amorphous InGaZnO_x (In/Ga/Zn molar ratio 3/1/1), 12 O atoms (those within 4 Å of the defect) at an O vacancy (charge 0; the missing O was bonded to 3 In; nearest metals In at 1.9 Å, In at 1.9 Å, In at 2.0 Å, Ga at 3.5 Å and In at 3.8 Å) / r2SCAN meta-GGA (remark: not checked against measurements; a learned potential made the glass) / mean O 1s ΔBE (initial state, same atoms, defective minus defect-free): 0.07 eV
atomic Al adsorbed on Al/Ni-terminated NiAl(110) precovered with 12.2 Al per nm², A = 1.64 nm² / RPBE//rev-vdW-DF2 (remark: the same calculation in rev-vdW-DF2 missed its lab check on clean surfaces; the surface itself rearranges) / formation energy, Al(s) reference: -0.25 eV
w-Al₀.₈₃Sc₀.₁₇N with 6.25% O on the anion sublattice and 2.08% compensating vacancies on the cation sublattice, relaxed lattice parameters and positions (zero stress), one Al₃₉Sc₈N₄₅O₃ SQS, no configurational averaging / DFT-LDA / √(C_33^D/ρ): 9.43 km s⁻¹
GaAs (gallium arsenide) [#216], Li interstitial at an extrinsic (111) SF, charge state +1 / PBEsol on rescaled r2SCAN geometries (VASP) (remark: not checked against measurements; uncertain by about 0.005 eV from the potential step across the fault) / energy of segregation from the guest's lower-energy side of the polar fault to its preferred site within or next to the fault (negative when bound): -0.022 eV
thermal ALD of RhAl on Al/Rh-terminated RhAl(110) from Rh(acac)(CO)2, then AlH(CH3)2, doses: 10 Pa for 2 s then 100 Pa for 10 s, with 5 s purges, acac: acetylacetonate / a mean-field microkinetic model on r2SCAN+rVV10//rev-vdW-DF2 (worse than guessing on published processes) (remark: this model missed its lab check; the model has no sink for the precursor's carbon, so any that stays limits growth; saturation is unsure, as dense layers rebuild the surface; no growth of RhAl, with solid C favoured; that may be false, as this functional puts deposition too far uphill; not yet steady) / net Al gain per ALD cycle at a substrate temperature of 200 °C: 0.0091 atoms/nm² / net Rh gain per ALD cycle at a substrate temperature of 200 °C: 0.00 atoms/nm²
amorphous ternary oxide containing indium and gallium in a mole ratio of 1 to 1, O atom (bonded to 3 Ga; 1.45 Å from the defect) at an O vacancy (charge +2; the missing O was bonded to 1 In and 2 Ga; nearest metals Ga at 1.7 Å, Ga at 1.8 Å, In at 2.1 Å, Ga at 3.0 Å and Ga at 3.2 Å) / r2SCAN meta-GGA (remark: not checked against measurements; a learned potential made the glass; without the cell's charged background, about 0.2 eV higher per unit of positive charge; with the core hole its sign may differ) / initial-state oxygen 1s core-electron binding energy minus its mean value in the film without defects: 0.17 eV / initial-state O 1s core-level shift (CLS) from the same atom's binding energy in the pristine structure: 0.23 eV
clean Ru(0001) vs. amorphous SiO₂ with 4.1 OH/nm², initial uptake of (1-ethyl-1,4-cyclohexadiene)(ethylbenzene)ruthenium after the inhibitor bis(dimethylamino)dimethylsilane (100 Pa; a full layer wherever it stays), precursor pressure at the surface 10 Pa / transition-state theory on rev-vdW-DF2//r2SCAN+rVV10 (no better than guessing on published processes) (remark: this method missed its lab check on sticking probabilities; first steps on ideal surfaces, not a film's selectivity; one patch of a glass that a learned potential made; the reference surface relaxed to a lower form; the slab has a lower form; this approach missed its lab check on selectivity; uptake on Ru(0001) is rough; uptake on SiO2 is rough) / log10(R_Ru(0001)/R_SiO₂) for uptake at 150 °C: 3.1 / log10(R_Ru(0001)/R_SiO₂) for uptake at 250 °C: 2.9
hydroxylated hexagonal La2O3(0001), with 10.0 OH per nm², surface O atom (bonded to 4 La; 3.4 Å below the adsorbate-free surface's top heavy atom) beside the adsorbed product of the step O-H* + MoO2Cl2 → O-MoO2Cl* + HCl, coverage 0.83 per nm² / r2SCAN+rVV10 (remark: one of several forms of this termination; the surface is metastable, as it has a lower form; the product may have lower forms) / shortest O–La bond length: 2.43 angstrom / maximum bond distance r_max(O–La): 2.93 angstrom
L21 GaZrNi₂, r2SCAN-relaxed structure / DFT (PBEsol) (remark: the lattice has imaginary phonons at 295 K in one or more functionals) / ⟨v_F⟩: 3.57 ×10⁵ m/s
the gas-phase dissociative electron attachment e⁻ + SeO2F2 → SeOF2⁻ + O / CCSD(T)//ωB97X-D3(BJ) (remark: not checked against measurements) / reaction threshold energy from thermochemistry at 0 K: 0.39 eV
MoS₂ (molybdenum disulfide) [#194], 2H phase, stretched in the [21̄1̄0] direction, transverse and shear stresses relaxed / r2SCAN+rVV10 / lateral strain in the [0001] direction at 1% elongation: -0.1 % / lateral strain in the [0001] direction at 2.5% elongation: -0.4 % / lateral strain in the [0001] direction at 5% elongation: -0.8 % / lateral strain in the [0001] direction at 7.5% elongation: -1.3 % / lateral strain in the [0001] direction at 10% elongation: -1.7 % / lateral strain in the [0001] direction at 12.5% elongation: -2.1 %
W(OH) on Si-terminated tetragonal WSi₂(112) / rev-vdW-DF2 (remark: this method missed its lab check) / energy of formation from W(s), H₂O(g) and H₂(g): -0.53 eV
dissociative (e,2e) reaction of gas-phase CF₃O leading to neutral CF₃ and the O⁺ ion, parent molecule: trifluoromethoxy radical / PBE0-D3(BJ)//ωB97X-D3(BJ) (remark: not checked against measurements) / reaction threshold energy from thermochemistry at 0 K: 18.00 eV
β1-InMg₃, r2SCAN-relaxed structure / LAK / ρ₀λ product along a (constant mean free path approximation): 12.5 ×10⁻¹⁶ Ω m² / ρ₀λ product along c (constant mean free path approximation): 12.3 ×10⁻¹⁶ Ω m² / ρ_0λ from the directionally averaged conductivity in the constant-mean-free-path approximation: 12.5 ×10⁻¹⁶ Ω m²
gaseous SnH2Et, name: ethyldihydridotin / PBE0-D3(BJ)//ωB97X-D3(BJ) (remark: not checked against measurements) / VIE: 7.74 eV / adiabatic IE: 6.99 eV / vertical first electron affinity: 1.08 eV / adiabatic electron affinity (EA_a): 1.68 eV / VDE (anion): 2.06 eV
gas-phase reaction MoO2Br2 + SiH3NHSiH3 → MoO(N(SiH3)2)(OH)Br2, second reactant: a molecular model of an imide bridge; surface modeled: silicon nitride / PBE0-D3(BJ)//ωB97X-D3(BJ) (remark: not checked against measurements) / enthalpy of the singlet transition state relative to the separated reactants at 298 K: 84.5 kJ mol⁻¹
the L12 Al3Sc(111) / 6 atomic planes of rock-salt TiN(001) / L12 Al3Sc(111) junction, listed from the bottom up, matched at 3:10:3 surface cells, strained by up to 2.3%, close-packed rows parallel, the two leads aligned / PBEsol + Landauer transport (remark: the same calculation in r2SCAN missed its lab check on sharp joins of pure metals; an idealized interface) / AR: 4.53 fΩ m² / mean electron reflection probability: 71.2 % / Landauer conductance per unit area: 0.1570 ×10¹⁵ S/m²
InGaZnO₄ (IGZO) [#10], Zn-on-Ga antisite, cation-ordered supercell, global-minimum configuration found per charge state / DD-r2SCAN (remark: not checked against measurements) / ε(+/0) − E_v: 0.60 eV / pressure derivative of the (+1/0) level position above the valence-band maximum: -23 meV/GPa / linear pressure coefficient of E_CBM − ε(+1/0): 46 meV/GPa
sublimation 2 Al(tmeda)H3(s) → Al2C12H38N4(g), structural motif: chains, space group: P21/c, formula units per primitive cell: 4 / rev-vdW-DF2 (remark: this method missed its lab check on differences between like compounds; probably too high, as the crystal has no thermal expansion or disorder) / sublimation entropy ΔS_sub at 298 K and 1 bar: 276 J/(mol K)
transition state of the gas-phase abstraction Cu(acac)2 + CH3 → Cu(CH3C(O)CHC(CH2)O)(acac) + CH4, triplet path; acac: acetylacetonate / ωB97X-D3(BJ) / r(C–H) for the bond being broken: 1.29 angstrom / C-H Mayer bond order (breaking bond): 0.56 / r(C–H) for the bond being formed: 1.40 angstrom / MBO(C···H) for the bond being formed: 0.49
silicon (001) (clean, 2x1 reconstruction), band of the bend of GeH bonded to three Si (2 modes per cell) at the reacting site after the step AsH3(g) → AsH2* + H* (at the two atoms of one dimer (bare Si and bare Ge)), simulation cell of 2.4 nm² / r2SCAN+rVV10 (remark: the product may have lower forms) / intensity-weighted harmonic frequency ΣI_iω_i/ΣI_i: 570 cm-1 / harmonic freq. (deuterated, H → D): 409 cm-1
2H-tungsten disulfide [#194], C interstitial defect / r2SCAN+rVV10 / carbon Bader net charge at a total defect charge of -1: -1.14 e / carbon Bader net charge at a total defect charge of -2: -1.13 e
gas-phase electron-impact dissociative ionization e + TeCl(SH) → TeCl⁺ + SH + 2e / PBE0-D3(BJ)//ωB97X-D3(BJ) (remark: not checked against measurements) / reaction threshold energy from thermochemistry at 0 K: 11.11 eV
gas-phase reaction SbH2(NHMe) → SbH2 + NHMe / a collision-limit estimate on CCSD(T)//PBE0-D3(BJ) (remark: not checked against measurements) / log10 of the upper limit to the high-pressure-limit rate constant (s⁻¹) at 200 °C: -7.0 / log10 of the upper limit to the high-pressure-limit rate constant (s⁻¹) at 300 °C: -2.6 / log10 of the upper limit to the high-pressure-limit rate constant (s⁻¹) at 400 °C: 0.5
GaN [P63mc], wurtzite structure, in shear on (10-10) along [0001], other stresses relaxed / DFT (PBEsol) (remark: not checked against measurements; in r2SCAN an instability sets in before the peak) / engineering shear strain γ at the ideal shear strength: 35 %
adsorbed MoOI₃ on Si-terminated Mo₃Si(110) / detailed balance with unit sticking on rev-vdW-DF2 (remark: this method missed its lab check on binding energies) / log10 k_des (s⁻¹) at 200 °C: -24.6 / log10 k_des (s⁻¹) at 300 °C: -16.9 / log10 k_des (s⁻¹) at 400 °C: -11.6
m-ZrO₂(010) with TiN(001) top and bottom electrodes and 5.5 additional O atoms per nm², Zr atom (bonded to 8 O at 2.07 to 2.50 Å; 4.0 Å from the defect's centre; 3.1 Å into the monoclinic ZrO2(010) from the electrode's outer plane) at C on O's site (0.8 Å outside the electrode's outer plane) in a stack / r2SCAN ΔSCF (remark: atoms' shifts narrowly missed their lab check; one small model of the interface; includes a wider rearrangement of the stack; atoms move off their sites; a final state screened by an electron from the metal, up to 1 eV under the poorly screened one; the oxide's binding energies are probably too high) / shift in Zr 3d core-electron binding energy (CEBE) on going from ZrF₄ gas (vacuum-level zero) to the solid (Fermi-level zero): -8.82 eV
hydroxylated monoclinic HfO₂ (001) slab, 7.6 bridging OH per nm², etch step *Hf + *OH + HI(g) → *Hf-I + H2O(g) (HI turning OH into H2O), cell area 1.06 nm² / ωB97M-V//r2SCAN+rVV10 (remark: not checked against measurements; a barrierless path may exist) / ΔE‡ relative to the adsorbed state: 0.26 eV / transition-state energy relative to the separated reactants: -0.24 eV / reverse activation energy from the adsorbed products: 0.75 eV / E_a,overall (largest rise from any state to a later one, incl. desorption): 1.27 eV
gas-phase dissociative electron attachment e⁻ + EtOH → CH2CH2OH⁻ + H, parent molecule: ethanol / ωB97M-V//ωB97X-D3(BJ) (remark: not checked against measurements) / reaction threshold energy from thermochemistry at 0 K: 3.67 eV
reaction iPr-amd* → CH3CH(CH2)NC(CH3)NCH(CH3)CH3* + H* on Co(0001), iPr-amd: N,N'-diisopropylacetamidinate / harmonic transition-state theory on r2SCAN+rVV10//rev-vdW-DF2 (remark: the same calculation in rev-vdW-DF2 missed its lab check on barriers; its magnetic state may differ from rev-vdW-DF2's) / base-10 logarithm of the forward reaction rate constant in s⁻¹ at 200 °C: 4.4 / base-10 logarithm of the forward reaction rate constant in s⁻¹ at 300 °C: 5.7 / base-10 logarithm of the forward reaction rate constant in s⁻¹ at 400 °C: 6.7 / log10 of the reverse rate constant in s⁻¹ at 300 °C, per site at unit coverages: 2.9
Rh_2/ZrN(100) (clean surface), lowest-energy non-flat-lying structure / r2SCAN+rVV10 (remark: the program warned about an electronic state) / min. d(Rh–Rh), intracluster: 2.37 angstrom / d_min(N_surf): 2.01 angstrom / net Bader charge of the cluster: -0.98 e / sum of the Hirshfeld spin moments of the cluster atoms: 2.1 μB / cluster adhesion energy referenced to the unrelaxed gas-phase cluster in its supported shape (positive means bound): 5.02 eV
amorphous Al₂O₃ surface with an OH density of 7.2 nm⁻², H2 adsorbed on a full inhibitor layer of trichloro(propyl)silane (bound by Si(nPr)Cl3 + H* → SiC3H7Cl2* + HCl; 2.7 per nm²), supercell area of 1.11 nm² / transition-state theory on ωB97M-V//r2SCAN+rVV10 (remark: r2SCAN+rVV10 missed its lab check on layers' densities and losses; one patch of a glass that a learned potential made; the slab has a lower form) / Arrhenius E_des for intact molecular desorption at 250 °C: 0.05 eV / log10 of the rate coefficient for molecular desorption in s⁻¹ at 150 °C: 12.1 / log10 of the rate coefficient for molecular desorption in s⁻¹ at 250 °C: 12.2 / log10 of the rate coefficient for molecular desorption in s⁻¹ at 350 °C: 12.3 / log10 of the rate coefficient for molecular desorption in s⁻¹ at 450 °C: 12.3